First-principles data

Calculations on polar orthorhombic Hf0.5Zr0.5O2 (space group Pca2_1) with 3.12% of the cations replaced by Ba and 3.12% by W (mechanically free, single Hf15Zr15BaWO64 SQS, monodomain, long axis as 1, polarization as 3, sign of P taken from the fluorite reference) with LDA (remark: not checked against measurements) yield a C11 of 365 GPa, a C22 of 383 GPa, a C33 of 347 GPa, a C23 of 134 GPa, a C13 of 115 GPa and a C12 of 154 GPa.
With r2SCAN, we obtain for polar orthorhombic (Pca21) Hf0.5Zr0.5O2 with Na on 6.25% of the cation sites and compensating vacancies on 4.69% of the O sites (stress-free, one quasi-random Hf15Zr15Na2O61 cell, single domain, axis 1 the long one and 3 along the polarization as counted from fluorite) (remark: not checked against measurements) a C11 of 286 GPa, a C22 of 361 GPa, a C33 of 378 GPa, a C23 of 127 GPa, a C13 of 101 GPa and a C12 of 134 GPa.